DFT results

- amorphous Ga-Zn mixed oxide with a molar Ga-to-Zn ratio of 1:1, Zn atom (bonded to 4 O; 3.61 Å from the defect) at an O vacancy (charge 0; the missing O was bonded to 1 Ga and 2 Zn; nearest metals Ga at 1.5 Å, Zn at 1.6 Å, Zn at 1.7 Å, Zn at 3.5 Å and Zn at 3.6 Å): HSE06 on r²SCAN geometries (remark: such values missed their lab check; a learned potential made the glass) electric quadrupole interaction constant C_Q(⁶⁷Zn) 24.1 MHz
- amorphous In-Zn oxide (In:Zn = 1:2), Zn atom (bonded to 4 O; 2.13 Å from the defect) at an O vacancy (charge +2; the missing O was bonded to 5 Zn; nearest metals Zn at 2.0 Å, Zn at 2.1 Å, Zn at 2.1 Å, Zn at 2.5 Å and Zn at 2.5 Å): LAK on r²SCAN geometries (remark: such values missed their lab check; a learned potential made the glass; includes a lasting rearrangement of the glass) electric quadrupole interaction constant C_Q(⁶⁷Zn) 29.5 MHz
- amorphous In-Zn oxide (In:Zn = 1:5), Zn atom (bonded to 4 O at 1.98 to 2.07 Å), defect-free, quenched sample 5: LAK on r²SCAN geometries (remark: such values missed their lab check; a learned potential made the glass) electric quadrupole interaction constant C_Q(⁶⁷Zn) 20.2 MHz
- amorphous Ga-Zn mixed oxide with a molar Ga-to-Zn ratio of 1:2, Zn atom (bonded to 4 O; 3.68 Å from the defect) at an O vacancy (charge 0; the missing O was bonded to 2 Ga and 1 Zn; nearest metals Zn at 1.5 Å, Ga at 1.9 Å, Ga at 2.4 Å, Ga at 2.9 Å and Zn at 3.2 Å): HSE06 on r²SCAN geometries (remark: such values missed their lab check; a learned potential made the glass; includes a lasting rearrangement of the glass) electric quadrupole interaction constant C_Q(⁶⁷Zn) 33.9 MHz
- amorphous Ga-Zn oxide (Ga:Zn = 1:5), Zn atom (with a share of the trapped electrons; neighbours O at 1.94, 2.07 and 2.16 Å; nearest metal Zn at 2.45 Å; 4.13 Å from the defect) at interstitial H (charge -1; as a hydroxyl; nearest metals Zn at 2.5 Å, Zn at 2.6 Å, Zn at 2.7 Å, Zn at 2.8 Å and Zn at 2.9 Å): r²SCAN (remark: such values missed their lab check; a learned potential made the glass; metals trap two of the electrons, and in HSE06 such forms are almost never as stable as charge +1; includes a lasting rearrangement of the glass; the sign means little, as η is near 1) electric quadrupole interaction constant C_Q(⁶⁷Zn) -21.7 MHz, quadrupolar asymmetry 0.92